Calculated properties

crystal	space group	case	method	compression modulus [GPa]
Li₅OCl₃	#63	spin polarization neglected	r2SCAN	41
InLu₂C	#194	-	r2SCAN	82
AlNiYB	#63	-	r2SCAN	134
KFeN2	C2/c	-	r2SCAN	34
K₃B₆O₁₀Br	#160	-	r2SCAN	58
NpAcO₄	#15	-	r2SCAN	92
PbSbO2I	Cmcm	-	r2SCAN+rVV10	51
WTa₂LuB₈	#191	-	r2SCAN	280
LiAgB2O4	P1	-	r2SCAN+rVV10	66
IrRh₂Li	#44	-	PBE	200
Zr2AsO2	P63/mmc	-	PBE	159
Ir₇Ta	#69	-	r2SCAN	357